Simulation summary

- the gas-phase silylation Ni(Me-amd)2 + Si2H6 → Ni(Me-amd)(SiH3) + SiH3N(C(CH3)(NCH3))(CH3), Me-amd: N,N'-dimethylacetamidinate: ωB97M-V//ωB97X-D3(BJ) (remark: not checked against measurements; the saddle lies below the separated products; a far lower saddle may exist) transition-state enthalpy relative to the separated reactants at 298 K for the triplet pathway 49.9 kJ mol⁻¹
- ZnS(110) (B3 structure) with a partially dissociated H2S layer (1:1 with surface Zn, one-third present as SH + H), band of the rock of SH2 bonded to Zn (mixed with the wag of SH2 bonded to Zn; the lower in wavenumber of 2 such; 2 modes per cell) at the reacting site before the step S-H* + HfCl4 → S-HfCl3* + HCl, in-plane cell area of 1.2 nm²: rev-vdW-DF2 ω_harm (intensity-weighted mean) 590 1/cm
- gas-phase dissociation Y(NH2)(NEtMe)2⁺ (rearranged) → Y(NH2)(NEtMe) + NEtMe⁺ (rearranged): ωB97M-V//ωB97X-D3(BJ) (remark: not checked against measurements) energy of dissociation at 0 K 2.05 eV
- conversion of adsorbed HCOOH to adsorbed HCOO plus adsorbed hydrogen on Ru(0001) covered beforehand by 1.3 DMPD per nm², 1.59 nm² cell, dmpd: 2,4-dimethylpentadienyl: harmonic transition-state theory on optB88-vdW//rev-vdW-DF2 (remark: the same calculation in rev-vdW-DF2 missed its lab check on clean surfaces' barriers; any barrier to entering the layer is left out) log10 of the reactive sticking coefficient at 300 °C, neglecting site blocking by the layer 0.0
- reaction Rh(C2H4)2(Cp)* + H* → Rh(C2H4)2* + CpH* on Rh(211) precovered with 11.2 H per nm², in-plane cell area 1.78 nm²: rev-vdW-DF2 (remark: this method missed its lab check on clean surfaces' barriers; an adsorbate's ring lies on the surface, and has nearly left its metal; an adsorbed state may be short-lived; only an estimate, as no saddle converged) E_a relative to separately adsorbed reactants 0.69 eV
- the reaction Si2Cl6* → SiCl2SiCl3* + Cl* on Si-terminated CoSi2(111) precovered with 1.8 PF3 per nm², 1.12 nm² cell: RPBE//rev-vdW-DF2 E_a,app (from the gas-phase reactant) 1.78 eV, transition-state destabilisation relative to the clean surface, both energies referenced to the gas (positive = less stable) 0.07 eV
- wurtzite gallium nitride (space group P63mc), Os substituting for Ga (OsGa), charge +2, spin 1/2, about Cs symmetry, nucleus: Ga with 4 N at 1.93 to 2.03 Å, 3.27 Å from the atom with the most spin, mean of 2 alike: PBEsol on HSE06 geometries ⁶⁹Ga nuclear quadrupole coupling eQV_zz/h 24.1 MHz, N↑ − N↓ in the atom's Voronoi cell 0.009 electrons
- In-Zn-O in the amorphous phase (In:Zn at. ratio 2:1), O atom (bonded to 3 In and 1 Zn; 2.79 Å from the defect) at two interstitial H from a split H2 (charge 0; as one H on metal and a hydroxyl; the metals nearest to either H are Zn at 1.6 Å, Zn at 2.4 Å, In at 2.5 Å, Zn at 2.6 Å and In at 2.7 Å): r2SCAN (remark: not checked against measurements; a learned potential made the glass; with the core hole its sign may differ) initial-state O 1s core-level binding energy shift relative to the O average in the defect-free film -0.43 eV, O 1s binding energy shift without final-state effects, relative to the same atom in the absence of the defect -0.04 eV
- monoclinic hafnium oxide, Nb–Al complex (NbHf–AlHf), charge -1, spin 1/2, about C1 symmetry, nucleus: O with 1 Al at 2.10 Å, 2 Hf at 2.15 to 2.35 Å and 1 Nb at 2.24 Å, 2.24 Å from the atom with the most spin: r2SCAN on HSE06 geometries (remark: the sign means little, as η is near 1) C_Q(¹⁷O) 1.49 MHz
- polar orthorhombic (Pca21) Hf0.5Zr0.5O2 with Y on 12.5% of the cation sites and compensating vacancies on 3.12% of the O sites, (001) film at +2% biaxial strain, one quasi-random Hf14Zr14Y4O62 cell, uniform polarization reversal with oxygen crossing the cation planes, through Pbcm: r2SCAN+rVV10 transition-state volume per cation 34.46 Å³, calculated VBM–CBM gap (at the transition state) 3.61 eV
- OsAl (space group Pm-3m), randomly placed Os atoms on Al sites, defect concentration 12% on the Al sublattice, 6.1 per 100 sites overall, FM starting configuration: LDA on PBEsol geometries (remark: relaxed without spin) DOS at E_F 0.70 states/(eV atom)
- thermal ALD cycle W(CH3)6/purge/O2/purge/CH3OH/purge for W growth on W(110), doses: 10 Pa for 2 s then 100 Pa for 10 s then 100 Pa for 10 s, with 5 s purges: a mean-field microkinetic model on optB88-vdW//rev-vdW-DF2 (worse than guessing on published processes) (remark: this model missed its lab check; the model has no sink for the precursor's carbon, so any that stays limits growth; no sign that the precursor is stable; saturation is unsure, as dense layers rebuild the surface) high-temperature end of the ALD window for a scan from 50 to 400 °C 400 °C